Relaxed structures from a DFT study of C on O's site next to Lu on Hf's site in HfO2 (P21/c)

They can include metastable forms and reference structures, such as a clean host or a free molecule. Learned potentials proposed many of the starting structures, and made any amorphous part.

A periodic cell (CHf47LuO95, charge +3), relaxed in HSE06:
144
Lattice="-4.2463 10.3485 -5.2284 4.2463 10.3485 5.2284 11.134 -5.1742 -5.2284" pbc="T T T"
Hf 7.798 7.658 -9.107
O 6.638 3.814 -7.787
O 6.65 6.598 -7.837
O 6.746 9.165 -7.759
C 4.321 5.414 -7.294
O 3.625 6.514 -7.115
O 8.504 1.738 -7.03
Hf -0.03 8.048 -6.763
Hf 5.305 8.059 -6.735
O 3.958 4.513 -6.434
Hf 7.366 0.193 -6.332
Hf 2.236 10.545 -6.324
Hf 7.389 10.596 -6.315
Lu 7.243 5.214 -6.236
Hf 1.896 5.364 -6.237
O 9.174 4.38 -6.083
O 9.041 -0.899 -6.004
O 9.049 9.336 -6.004
O 3.93 9.367 -6.024
O -1.19 9.526 -6.029
O 5.783 1.278 -5.365
O 10.901 6.545 -5.35
O 0.665 11.675 -5.353
O 5.776 11.668 -5.363
O 10.886 -3.824 -5.336
O 10.89 1.335 -5.342
O 0.542 6.547 -5.315
O 5.656 6.545 -5.272
O 10.901 11.688 -5.338
O 5.993 3.785 -5.11
O 1.127 9.022 -5.128
O 6.299 9.031 -5.137
O 2.908 6.031 -4.524
O 8.157 6.18 -4.502
O 2.982 11.203 -4.452
O 8.064 0.868 -4.421
O 8.083 11.183 -4.424
O -2.16 11.263 -4.386
Hf 9.795 4.977 -4.159
Hf 9.804 10.102 -4.152
Hf 9.778 -0.174 -4.14
Hf -0.454 10.147 -4.14
Hf 4.684 10.11 -4.143
Hf 9.775 15.309 -4.091
Hf 4.659 5.046 -4.032
Hf 6.863 2.361 -3.695
Hf 12.031 2.385 -3.7
Hf 6.922 7.548 -3.688
Hf 12.024 7.525 -3.686
Hf 1.767 7.569 -3.686
Hf 1.796 12.698 -3.739
Hf 6.881 12.703 -3.733
Hf 12.03 12.751 -3.718
O 3.465 3.505 -3.452
O 8.638 13.675 -3.529
O 8.65 -1.755 -3.354
O 8.551 3.514 -3.446
O -1.619 8.626 -3.441
O 3.491 8.627 -3.403
O 8.604 8.663 -3.378
O 3.491 13.786 -3.434
O -1.633 13.747 -3.275
O 5.313 1.252 -2.733
O 10.45 1.286 -2.734
O 0.209 6.431 -2.72
O 5.327 6.421 -2.679
O 10.452 6.425 -2.725
O 0.172 11.628 -2.717
O 5.315 11.583 -2.731
O 10.449 11.557 -2.73
O 5.408 16.821 -2.678
O 5.856 -1.272 -2.517
O 0.662 3.915 -2.503
O 5.785 3.926 -2.478
O 10.912 3.912 -2.507
O 0.694 9.093 -2.513
O 5.802 9.082 -2.505
O 10.937 9.076 -2.518
O 0.744 14.302 -2.493
O 5.766 14.272 -2.494
O 2.505 1.723 -1.812
O 7.648 1.692 -1.84
O 12.801 1.703 -1.815
O 2.55 6.846 -1.846
O 7.646 6.861 -1.822
O 12.77 6.864 -1.833
O 2.485 12.056 -1.829
O 7.592 12.121 -1.781
O 2.533 17.281 -1.807
Hf 9.402 12.973 -1.625
Hf -0.913 2.787 -1.544
Hf 4.225 2.792 -1.521
Hf 9.355 2.801 -1.547
Hf -0.893 7.983 -1.532
Hf 4.234 7.982 -1.512
Hf 9.35 7.969 -1.54
Hf 4.193 13.106 -1.545
Hf -0.658 13.246 -1.489
Hf 1.312 0.21 -1.079
Hf 1.328 5.4 -1.099
Hf 11.589 5.373 -1.093
Hf 1.33 10.536 -1.075
Hf 6.441 10.553 -1.08
Hf 1.383 15.799 -1.078
Hf 6.465 5.38 -1.049
O 8.168 4.283 -0.778
O 13.307 4.307 -0.768
O 3.046 9.464 -0.795
O 8.174 9.482 -0.803
O 3.097 14.68 -0.809
O 3.009 4.246 -0.746
O 4.875 6.494 -0.086
O 10.009 6.5 -0.102
O 4.881 11.685 -0.107
O 5.344 3.839 0.129
O 10.485 3.839 0.115
O 0.21 3.882 0.067
O 0.267 9.025 0.124
O 5.367 9.019 0.111
O 10.499 9 0.089
O 0.304 14.224 0.104
O 5.355 14.197 0.124
O 0.264 19.391 0.108
O 2.07 6.036 0.803
O 7.215 6.058 0.82
O 12.344 6.106 0.76
O 2.076 11.224 0.79
O 7.2 11.228 0.801
O 2.066 16.39 0.822
Hf 3.786 4.973 1.093
Hf 8.917 4.953 1.079
Hf 3.785 10.134 1.094
Hf 8.905 10.143 1.069
Hf 3.742 15.303 1.139
Hf 11.136 7.597 1.439
Hf 6.012 7.559 1.53
Hf 6.012 12.708 1.548
O 2.611 8.646 1.834
O 7.748 8.65 1.815
O 2.588 13.808 1.825
O 4.461 6.435 2.51
O 4.438 11.601 2.511
O 4.936 9.1 2.728
Hf 3.362 7.998 3.719

A periodic cell (CHf47LuO95, charge +2, net moment 1 μB), relaxed in HSE06:
144
Lattice="-4.2463 10.3485 -5.2284 4.2463 10.3485 5.2284 11.134 -5.1742 -5.2284" pbc="T T T"
Lu 7.708 7.672 -8.929
O 6.167 6.431 -7.851
O 6.66 3.908 -7.739
O 6.629 9.139 -7.704
C 9.009 6.002 -7.33
O 3.363 6.907 -7.031
O 8.473 1.869 -6.949
Hf 5.077 2.765 -6.776
Hf -0.023 7.999 -6.735
Hf 5.061 8.011 -6.748
O 9.196 4.826 -6.578
Hf 7.319 0.227 -6.315
Hf 2.209 5.385 -6.324
Hf 7.065 5.37 -6.279
Hf 2.217 10.587 -6.332
Hf 7.327 10.558 -6.31
O 9.033 -0.841 -6.074
O 3.95 4.302 -6.025
O 9.007 9.346 -6.013
O 3.922 9.515 -6.039
O -1.223 9.572 -5.927
O 10.902 1.35 -5.359
O 5.771 11.695 -5.363
O 11.03 -3.905 -5.348
O 5.743 1.345 -5.331
O 0.639 6.501 -5.331
O 5.677 6.536 -5.285
O 10.927 6.546 -5.315
O 0.617 11.654 -5.313
O 10.887 11.676 -5.343
O 6.238 3.852 -5.111
O 1.162 8.994 -5.137
O 6.229 9.024 -5.105
O 8.088 6.112 -4.582
O 8.098 11.222 -4.452
O 8.051 0.874 -4.427
O 2.934 6.004 -4.412
O 2.959 11.233 -4.442
Hf 9.763 -0.185 -4.161
Hf 4.626 4.937 -4.094
Hf 9.817 5.076 -4.129
Hf -0.312 10.071 -4.093
Hf 4.671 10.142 -4.138
Hf 9.798 10.12 -4.14
Hf 9.814 15.302 -4.139
Hf 6.894 2.382 -3.697
Hf 11.992 2.379 -3.726
Hf 1.81 7.523 -3.706
Hf 6.886 7.562 -3.686
Hf 12.053 7.568 -3.681
Hf 1.821 12.736 -3.696
Hf 6.898 12.717 -3.723
Hf 12.051 12.727 -3.708
O 8.617 3.525 -3.534
O -1.493 8.45 -3.527
O -2.134 10.993 -3.453
O 8.611 -1.712 -3.43
O 3.47 3.432 -3.376
O 3.51 8.618 -3.43
O 8.598 8.654 -3.383
O 3.523 13.822 -3.409
O 8.62 13.799 -3.432
O -1.55 13.766 -3.344
O 10.435 1.288 -2.755
O 5.319 1.263 -2.71
O 0.202 6.429 -2.7
O 5.328 6.417 -2.709
O 10.457 6.435 -2.724
O 0.327 11.591 -2.712
O 5.334 11.604 -2.737
O 10.473 11.587 -2.726
O 5.301 16.797 -2.72
O 5.794 -1.245 -2.504
O 0.688 3.915 -2.514
O 5.789 3.908 -2.493
O 10.935 3.945 -2.524
O 0.742 9.081 -2.516
O 5.806 9.083 -2.492
O 10.925 9.082 -2.5
O 0.744 14.273 -2.468
O 5.837 14.276 -2.514
O 7.669 6.839 -1.856
O 7.653 1.743 -1.841
O 12.753 1.688 -1.837
O 2.527 6.869 -1.819
O 12.784 6.889 -1.8
O 7.639 12.033 -1.833
O 2.564 12.068 -1.791
O 2.499 17.281 -1.773
O 2.461 1.703 -1.71
Hf 9.376 2.821 -1.558
Hf -0.845 7.918 -1.61
Hf -0.883 2.81 -1.529
Hf 4.213 2.775 -1.497
Hf 4.242 7.953 -1.525
Hf 9.35 7.986 -1.516
Hf -0.778 13.188 -1.515
Hf 4.265 13.155 -1.525
Hf 1.339 5.373 -1.074
Hf 6.46 5.373 -1.085
Hf 11.608 5.387 -1.073
Hf 1.365 10.582 -1.084
Hf 6.449 10.551 -1.077
Hf 1.36 15.751 -1.064
O 3.039 4.276 -0.765
O 8.186 4.297 -0.811
O 13.33 4.294 -0.793
O 3.034 9.449 -0.806
O 8.149 9.442 -0.761
O 3.081 14.668 -0.798
O 4.892 6.487 -0.107
O 10.038 6.512 -0.11
O 4.886 11.665 -0.117
O 0.164 3.899 0.048
O 5.367 3.828 0.122
O 10.506 3.848 0.094
O 0.072 9.041 0.056
O 5.356 8.997 0.112
O 10.485 9.036 0.111
O 0.256 14.212 0.121
O 5.384 14.172 0.11
O 0.28 19.36 0.109
O 2.058 6.027 0.816
O 7.222 6.064 0.794
O 12.361 6.059 0.807
O 2.061 11.202 0.808
O 7.192 11.226 0.818
O 2.042 16.331 0.862
Hf 3.792 4.95 1.1
Hf 8.937 4.967 1.079
Hf 3.771 10.114 1.061
Hf 8.911 10.14 1.101
Hf 3.808 15.301 1.08
Hf 6.026 7.529 1.521
Hf 11.137 7.554 1.525
Hf 6.002 12.712 1.537
O 2.577 8.624 1.801
O 2.645 13.78 1.81
O 7.697 8.68 1.875
O 4.454 6.423 2.502
O 4.435 11.58 2.477
O 4.886 9.069 2.693
Hf 3.318 7.931 3.689
Hf 5.509 10.467 4.024

A periodic cell (CHf47LuO95, net moment 1 μB), relaxed in HSE06:
144
Lattice="-4.2463 10.3485 -5.2284 4.2463 10.3485 5.2284 11.134 -5.1742 -5.2284" pbc="T T T"
Lu 7.752 7.593 -8.912
O 6.152 6.355 -7.907
O 6.644 3.835 -7.772
O 6.63 9.151 -7.692
O 8.522 1.681 -7.064
O 3.398 6.885 -7.041
Hf 5.062 2.757 -6.768
Hf 0 7.984 -6.753
Hf 5.122 7.972 -6.748
Hf 7.148 5.255 -6.368
Hf 7.329 0.206 -6.317
Hf 2.217 5.392 -6.319
Hf 2.211 10.565 -6.316
Hf 7.345 10.59 -6.319
C 8.49 6.916 -6.233
O 9.014 -0.897 -6.011
O 3.936 4.294 -6.019
O 8.995 4.258 -6.017
O -1.189 9.454 -6.018
O 3.918 9.463 -6.023
O 9.117 9.587 -6.04
O 10.853 -3.876 -5.377
O 5.757 11.697 -5.354
O 5.752 1.322 -5.345
O 10.896 1.353 -5.346
O 0.649 6.506 -5.345
O 5.751 6.483 -5.274
O 10.995 6.507 -5.328
O 0.643 11.678 -5.336
O 10.915 11.689 -5.337
O 6.212 3.829 -5.077
O 1.135 9.018 -5.114
O 6.231 9.038 -5.112
O 8.324 6.411 -4.871
O 8.086 0.914 -4.444
O 2.944 6.05 -4.422
O -2.169 11.149 -4.385
O 2.963 11.244 -4.446
O 8.07 11.244 -4.427
Hf 9.851 4.953 -4.197
Hf 4.652 10.144 -4.151
Hf 9.782 15.299 -4.169
Hf 9.786 -0.203 -4.142
Hf 4.635 4.957 -4.108
Hf -0.458 10.141 -4.132
Hf 9.787 10.156 -4.141
Hf 6.888 2.37 -3.689
Hf 12.036 2.371 -3.706
Hf 12.058 7.541 -3.693
Hf 1.764 7.553 -3.695
Hf 6.857 7.606 -3.71
Hf 1.778 12.738 -3.698
Hf 6.872 12.725 -3.716
Hf 12.031 12.703 -3.713
O 8.616 -1.715 -3.405
O 3.469 3.462 -3.386
O 8.544 3.604 -3.398
O -1.633 8.616 -3.413
O 3.487 8.643 -3.403
O 8.576 8.69 -3.403
O 3.505 13.823 -3.407
O 8.578 13.812 -3.412
O -1.549 13.796 -3.29
O 10.454 6.427 -2.763
O 5.328 1.255 -2.726
O 10.443 1.297 -2.748
O 0.206 6.427 -2.726
O 5.323 6.438 -2.713
O 0.218 11.623 -2.708
O 5.321 11.588 -2.73
O 10.442 11.589 -2.727
O 5.336 16.779 -2.738
O 5.809 -1.254 -2.503
O 0.689 3.913 -2.501
O 5.78 3.918 -2.485
O 10.921 3.929 -2.53
O 0.676 9.093 -2.489
O 5.819 9.064 -2.509
O 10.916 9.075 -2.499
O 0.802 14.32 -2.511
O 5.814 14.265 -2.501
O 7.72 6.748 -1.997
O 2.518 1.694 -1.804
O 7.659 1.706 -1.84
O 12.756 1.74 -1.821
O 2.52 6.875 -1.809
O 12.766 6.881 -1.82
O 7.627 12.03 -1.828
O 2.545 12.055 -1.826
O 2.545 17.222 -1.84
Hf 9.36 7.965 -1.558
Hf -0.89 2.802 -1.514
Hf 4.219 2.796 -1.507
Hf 9.355 2.826 -1.543
Hf -0.917 7.975 -1.538
Hf 4.221 7.96 -1.518
Hf 4.247 13.155 -1.524
Hf -0.788 13.221 -1.446
Hf 1.32 5.38 -1.076
Hf 6.456 5.382 -1.093
Hf 11.58 5.392 -1.103
Hf 6.45 10.545 -1.08
Hf 1.369 10.571 -1.099
Hf 1.369 15.761 -1.086
Hf 1.336 0.21 -1.05
O 3.026 4.268 -0.753
O 8.147 4.268 -0.769
O 13.28 4.284 -0.809
O 8.143 9.409 -0.784
O 3.062 9.464 -0.793
O 3.069 14.64 -0.786
O 4.895 6.5 -0.11
O 10.01 6.506 -0.139
O 4.897 11.672 -0.116
O 5.362 3.844 0.113
O 0.19 3.893 0.075
O 10.481 3.853 0.096
O 0.226 9.036 0.113
O 5.372 9.012 0.112
O 10.482 9.016 0.113
O 0.268 14.212 0.136
O 5.381 14.184 0.116
O 0.227 19.355 0.106
O 7.237 6.105 0.743
O 2.069 6.032 0.818
O 12.316 6.049 0.785
O 2.121 11.231 0.801
O 7.214 11.229 0.783
O 2.106 16.404 0.791
Hf 3.792 4.94 1.119
Hf 8.919 4.965 1.078
Hf 3.809 10.134 1.099
Hf 8.916 10.121 1.087
Hf 3.812 15.303 1.092
Hf 11.15 7.547 1.522
Hf 6.021 7.551 1.527
Hf 6.014 12.708 1.536
O 2.615 8.64 1.809
O 7.728 8.653 1.833
O 2.617 13.825 1.831
O 4.446 6.447 2.505
O 4.454 11.607 2.498
O 4.931 9.095 2.734
Hf 3.359 7.977 3.697

A periodic cell (CHf47LuO95, charge +3), relaxed in DD-r2SCAN (22% exact exchange):
144
Lattice="-4.2408 10.328 -5.2028 4.2408 10.328 5.2028 11.0645 -5.164 -5.2028" pbc="T T T"
Hf 7.736 7.646 -9.065
O 6.588 3.814 -7.753
O 6.589 6.586 -7.802
O 6.7 9.147 -7.726
C 4.281 5.409 -7.253
O 3.586 6.508 -7.074
O 8.427 1.762 -6.974
Hf -0.047 8.03 -6.728
Hf 5.261 8.041 -6.706
O 3.923 4.51 -6.391
Hf 7.31 0.193 -6.303
Hf 2.205 10.524 -6.294
Hf 7.333 10.574 -6.284
Lu 7.201 5.207 -6.213
Hf 1.869 5.354 -6.208
O 9.137 4.405 -6.081
O 8.996 -0.872 -5.998
O 8.993 9.329 -5.985
O 3.903 9.363 -6.009
O -1.185 9.53 -6.018
O 10.812 -3.815 -5.307
O 5.734 1.281 -5.333
O 10.816 1.336 -5.312
O 0.521 6.537 -5.284
O 5.613 6.533 -5.251
O 10.831 6.537 -5.318
O 5.726 11.647 -5.332
O 0.642 11.655 -5.322
O 10.825 11.667 -5.309
O 5.963 3.78 -5.091
O 1.113 9.004 -5.107
O 6.258 9.012 -5.116
O 2.874 6.012 -4.491
O 8.094 6.152 -4.464
O 7.999 0.847 -4.383
O -2.171 11.226 -4.352
O 2.942 11.165 -4.414
O 8.021 11.15 -4.387
Hf 9.722 -0.169 -4.122
Hf 9.742 4.972 -4.14
Hf -0.461 10.132 -4.119
Hf 4.652 10.096 -4.122
Hf 9.748 10.088 -4.129
Hf 9.723 15.286 -4.073
Hf 4.626 5.036 -4.019
Hf 6.819 2.361 -3.68
Hf 11.962 2.384 -3.683
Hf 6.875 7.539 -3.67
Hf 11.955 7.516 -3.67
Hf 1.748 7.561 -3.668
Hf 1.777 12.678 -3.721
Hf 6.837 12.687 -3.713
Hf 11.961 12.73 -3.701
O 3.45 3.483 -3.452
O 8.515 3.49 -3.451
O 8.594 13.646 -3.518
O 8.612 -1.765 -3.355
O -1.605 8.589 -3.444
O 3.479 8.595 -3.402
O 8.565 8.631 -3.375
O 3.482 13.741 -3.434
O -1.623 13.71 -3.271
O 5.274 1.248 -2.716
O 10.386 1.281 -2.716
O 0.195 6.42 -2.702
O 5.288 6.408 -2.666
O 10.388 6.412 -2.708
O 10.386 11.536 -2.711
O 0.163 11.604 -2.701
O 5.278 11.562 -2.712
O 5.368 16.788 -2.661
O 5.829 -1.267 -2.508
O 0.659 3.913 -2.495
O 5.757 3.921 -2.472
O 10.86 3.906 -2.501
O 0.69 9.079 -2.505
O 5.774 9.069 -2.497
O 10.884 9.063 -2.51
O 5.741 14.249 -2.488
O 0.739 14.275 -2.486
O 2.474 1.741 -1.787
O 7.594 1.709 -1.815
O 12.722 1.717 -1.791
O 2.52 6.852 -1.821
O 7.59 6.869 -1.794
O 12.689 6.874 -1.808
O 2.454 12.058 -1.8
O 7.539 12.12 -1.753
O 2.498 17.271 -1.778
Hf 9.351 12.954 -1.61
Hf -0.91 2.78 -1.537
Hf 4.203 2.785 -1.514
Hf 9.308 2.795 -1.539
Hf -0.891 7.967 -1.525
Hf 4.212 7.966 -1.505
Hf 9.303 7.953 -1.532
Hf 4.173 13.08 -1.535
Hf -0.657 13.216 -1.484
Hf 1.304 0.208 -1.077
Hf 1.318 5.388 -1.094
Hf 11.529 5.361 -1.09
Hf 1.321 10.515 -1.072
Hf 6.409 10.533 -1.076
Hf 1.373 15.765 -1.074
Hf 6.429 5.367 -1.046
O 3.006 4.257 -0.758
O 8.14 4.295 -0.792
O 13.254 4.316 -0.782
O 3.045 9.468 -0.809
O 8.147 9.485 -0.816
O 3.098 14.678 -0.826
O 4.846 6.485 -0.083
O 9.954 6.491 -0.098
O 4.852 11.665 -0.103
O 5.326 3.831 0.123
O 10.442 3.832 0.109
O 0.215 3.873 0.06
O 0.273 9.004 0.118
O 5.349 9.001 0.106
O 10.456 8.983 0.083
O 0.309 14.196 0.099
O 5.333 14.167 0.12
O 0.271 19.352 0.103
O 2.049 6.006 0.815
O 7.167 6.026 0.836
O 12.276 6.079 0.765
O 2.055 11.18 0.805
O 7.155 11.186 0.816
O 2.042 16.335 0.839
Hf 8.88 4.948 1.074
Hf 3.774 4.968 1.089
Hf 3.773 10.118 1.089
Hf 8.868 10.127 1.065
Hf 3.73 15.278 1.136
Hf 11.087 7.584 1.431
Hf 5.987 7.548 1.522
Hf 5.986 12.687 1.538
O 2.62 8.609 1.806
O 7.733 8.611 1.788
O 2.601 13.757 1.793
O 4.442 6.421 2.502
O 4.419 11.577 2.502
O 4.927 9.085 2.71
Hf 3.36 7.98 3.7

A periodic cell (CHf47LuO95, charge +2, net moment 1 μB), relaxed in DD-r2SCAN (22% exact exchange):
144
Lattice="-4.2408 10.328 -5.2028 4.2408 10.328 5.2028 11.0645 -5.164 -5.2028" pbc="T T T"
Lu 7.649 7.661 -8.892
O 6.115 6.423 -7.81
O 6.611 3.907 -7.704
O 6.584 9.127 -7.671
C 8.943 5.993 -7.3
O 3.315 6.919 -6.978
O 8.399 1.888 -6.899
Hf 5.035 2.762 -6.741
Hf -0.04 7.985 -6.7
Hf 5.021 7.997 -6.714
O 9.136 4.814 -6.547
Hf 7.267 0.229 -6.284
Hf 2.18 5.377 -6.292
Hf 7.272 10.54 -6.28
Hf 2.19 10.568 -6.301
Hf 7.013 5.359 -6.246
O 8.988 -0.813 -6.063
O 3.928 4.32 -6.012
O 8.956 9.345 -5.999
O 3.903 9.521 -6.027
O -1.223 9.569 -5.91
O 10.949 -3.892 -5.316
O 5.695 1.349 -5.301
O 10.827 1.356 -5.326
O 0.616 6.497 -5.299
O 5.631 6.527 -5.255
O 10.852 6.541 -5.288
O 0.597 11.639 -5.284
O 5.722 11.678 -5.33
O 10.813 11.66 -5.311
O 6.196 3.845 -5.087
O 1.148 8.982 -5.115
O 6.191 9.008 -5.084
O 8.031 6.094 -4.551
O 7.988 0.858 -4.387
O 2.891 5.978 -4.369
O 2.92 11.195 -4.401
O 8.034 11.187 -4.414
Hf 9.708 -0.177 -4.139
Hf 4.592 4.936 -4.07
Hf 9.76 5.07 -4.109
Hf -0.321 10.062 -4.074
Hf 4.64 10.13 -4.117
Hf 9.741 10.109 -4.118
Hf 9.756 15.282 -4.117
Hf 6.849 2.384 -3.679
Hf 11.923 2.383 -3.708
Hf 1.789 7.519 -3.687
Hf 6.842 7.556 -3.668
Hf 11.983 7.561 -3.664
Hf 1.802 12.719 -3.679
Hf 6.853 12.7 -3.704
Hf 11.981 12.711 -3.688
O 8.576 3.509 -3.53
O -1.488 8.431 -3.519
O 8.576 -1.724 -3.431
O 3.458 3.41 -3.376
O 3.499 8.586 -3.431
O 8.559 8.625 -3.38
O -2.145 10.966 -3.448
O 3.512 13.78 -3.409
O 8.582 13.758 -3.431
O -1.536 13.723 -3.348
O 5.281 1.264 -2.692
O 10.371 1.288 -2.736
O 0.187 6.421 -2.682
O 5.289 6.408 -2.691
O 10.394 6.426 -2.706
O 0.314 11.572 -2.696
O 5.294 11.585 -2.717
O 10.409 11.569 -2.708
O 5.263 16.768 -2.7
O 5.767 -1.235 -2.495
O 0.684 3.916 -2.505
O 5.76 3.908 -2.484
O 10.881 3.943 -2.516
O 0.735 9.071 -2.506
O 5.777 9.073 -2.484
O 10.872 9.072 -2.492
O 0.739 14.254 -2.461
O 5.808 14.256 -2.505
O 12.675 1.709 -1.81
O 7.599 1.763 -1.815
O 7.615 6.847 -1.831
O 2.495 6.885 -1.79
O 12.703 6.903 -1.773
O 7.583 12.034 -1.805
O 2.53 12.073 -1.761
O 2.432 1.724 -1.681
O 2.468 17.272 -1.746
Hf -0.849 7.91 -1.596
Hf -0.88 2.806 -1.52
Hf 4.191 2.772 -1.488
Hf 9.328 2.818 -1.547
Hf 4.219 7.941 -1.516
Hf 9.303 7.972 -1.508
Hf 4.241 13.132 -1.516
Hf -0.772 13.164 -1.512
Hf 1.254 0.125 -1.193
Hf 1.328 5.368 -1.071
Hf 6.424 5.364 -1.078
Hf 11.547 5.379 -1.069
Hf 6.413 10.532 -1.07
Hf 1.354 10.563 -1.078
Hf 1.351 15.724 -1.058
O 3.04 4.298 -0.782
O 8.157 4.312 -0.821
O 13.277 4.312 -0.807
O 8.121 9.448 -0.773
O 3.037 9.46 -0.82
O 3.079 14.667 -0.81
O 4.862 6.483 -0.101
O 9.983 6.506 -0.104
O 4.856 11.65 -0.11
O 0.171 3.895 0.043
O 5.349 3.825 0.119
O 10.462 3.844 0.09
O 0.085 9.031 0.053
O 5.338 8.984 0.108
O 10.443 9.021 0.106
O 5.365 14.149 0.106
O 0.262 14.187 0.114
O 0.285 19.326 0.107
O 2.036 6 0.831
O 7.177 6.038 0.809
O 12.288 6.032 0.822
O 2.037 11.162 0.825
O 7.146 11.189 0.833
O 2.023 16.288 0.877
Hf 3.778 4.95 1.094
Hf 8.9 4.966 1.076
Hf 3.759 10.104 1.058
Hf 8.874 10.128 1.096
Hf 3.794 15.281 1.078
Hf 5.999 7.523 1.515
Hf 11.087 7.549 1.518
Hf 5.976 12.697 1.53
O 2.587 8.591 1.774
O 2.654 13.737 1.782
O 7.68 8.65 1.851
O 4.435 6.414 2.496
O 4.415 11.562 2.473
O 4.878 9.06 2.678
Hf 3.317 7.92 3.673

A periodic cell (CHf47LuO95, net moment 1 μB), relaxed in DD-r2SCAN (22% exact exchange):
144
Lattice="-4.2408 10.328 -5.2028 4.2408 10.328 5.2028 11.0645 -5.164 -5.2028" pbc="T T T"
Lu 7.685 7.581 -8.874
O 6.097 6.344 -7.863
O 6.595 3.832 -7.736
O 6.583 9.135 -7.656
O 8.446 1.702 -7.009
O 3.348 6.891 -6.987
Hf 5.02 2.751 -6.732
Hf -0.018 7.967 -6.716
Hf 5.08 7.954 -6.712
Hf 7.273 0.205 -6.285
Hf 7.101 5.245 -6.335
Hf 2.186 5.38 -6.287
Hf 2.181 10.541 -6.282
Hf 7.291 10.567 -6.287
C 8.413 6.926 -6.175
O 8.967 -0.873 -5.999
O 3.913 4.306 -6.004
O 8.949 4.272 -6.008
O -1.185 9.461 -6.005
O 3.895 9.464 -6.007
O 9.073 9.593 -6.03
O 10.778 -3.864 -5.344
O 5.701 1.323 -5.311
O 10.821 1.353 -5.314
O 0.624 6.496 -5.311
O 10.921 6.496 -5.297
O 0.619 11.658 -5.302
O 5.707 11.676 -5.321
O 10.84 11.67 -5.303
O 5.702 6.472 -5.244
O 6.174 3.822 -5.055
O 1.12 8.999 -5.091
O 6.192 9.019 -5.089
O 8.258 6.38 -4.821
O 8.021 0.896 -4.403
O 2.903 6.019 -4.379
O 2.922 11.202 -4.402
O 8.004 11.203 -4.387
O -2.189 11.106 -4.34
Hf 9.794 4.948 -4.174
Hf 9.729 -0.198 -4.119
Hf 4.602 4.951 -4.085
Hf -0.466 10.127 -4.108
Hf 4.621 10.127 -4.126
Hf 9.73 10.14 -4.12
Hf 9.724 15.274 -4.145
Hf 6.841 2.369 -3.668
Hf 11.965 2.371 -3.686
Hf 1.744 7.543 -3.675
Hf 11.987 7.531 -3.673
Hf 6.815 7.592 -3.691
Hf 1.758 12.717 -3.677
Hf 6.827 12.704 -3.696
Hf 11.961 12.683 -3.693
O 8.578 -1.728 -3.404
O 3.458 3.435 -3.385
O 8.5 3.586 -3.393
O -1.617 8.576 -3.416
O 3.475 8.607 -3.401
O 8.538 8.659 -3.4
O 3.491 13.778 -3.403
O 8.54 13.767 -3.411
O -1.541 13.748 -3.287
O 5.287 1.252 -2.704
O 10.377 1.294 -2.728
O 0.192 6.414 -2.705
O 5.285 6.424 -2.693
O 10.39 6.413 -2.743
O 0.203 11.599 -2.687
O 5.281 11.566 -2.709
O 10.377 11.566 -2.706
O 5.296 16.746 -2.716
O 5.78 -1.248 -2.493
O 0.686 3.909 -2.492
O 5.751 3.914 -2.474
O 10.866 3.924 -2.52
O 0.673 9.079 -2.48
O 5.788 9.051 -2.496
O 10.863 9.061 -2.491
O 5.785 14.241 -2.491
O 0.793 14.295 -2.5
O 7.666 6.752 -1.966
O 2.485 1.714 -1.772
O 7.603 1.721 -1.813
O 12.671 1.761 -1.791
O 2.488 6.885 -1.778
O 12.684 6.891 -1.79
O 7.57 12.028 -1.799
O 2.512 12.055 -1.794
O 2.51 17.212 -1.806
Hf -0.888 2.795 -1.505
Hf 4.196 2.788 -1.496
Hf 9.307 2.818 -1.532
Hf 4.199 7.944 -1.506
Hf 9.312 7.949 -1.547
Hf -0.913 7.957 -1.529
Hf 4.223 13.128 -1.513
Hf -0.787 13.19 -1.438
Hf 1.31 5.368 -1.069
Hf 6.419 5.369 -1.083
Hf 11.519 5.38 -1.096
Hf 1.359 10.548 -1.091
Hf 6.413 10.524 -1.073
Hf 1.357 15.727 -1.077
Hf 1.324 0.208 -1.043
O 3.023 4.282 -0.764
O 8.117 4.277 -0.776
O 13.228 4.298 -0.821
O 8.113 9.409 -0.793
O 3.062 9.469 -0.805
O 3.067 14.635 -0.798
O 4.863 6.489 -0.101
O 9.954 6.497 -0.13
O 4.866 11.652 -0.108
O 5.342 3.835 0.112
O 10.438 3.844 0.093
O 0.194 3.885 0.071
O 0.231 9.017 0.108
O 5.352 8.992 0.111
O 10.438 8.999 0.11
O 0.273 14.182 0.132
O 5.362 14.155 0.112
O 0.232 19.316 0.104
O 2.045 6 0.836
O 12.245 6.019 0.801
O 7.19 6.075 0.762
O 2.097 11.186 0.82
O 7.167 11.189 0.8
O 2.081 16.349 0.811
Hf 3.777 4.934 1.118
Hf 8.881 4.959 1.077
Hf 3.796 10.118 1.097
Hf 8.877 10.105 1.086
Hf 3.799 15.277 1.089
Hf 5.993 7.54 1.524
Hf 11.099 7.537 1.516
Hf 5.987 12.688 1.531
O 2.623 8.601 1.783
O 7.71 8.618 1.811
O 2.626 13.776 1.804
O 4.425 6.432 2.501
O 4.434 11.583 2.494
O 4.921 9.08 2.72
Hf 3.354 7.959 3.682
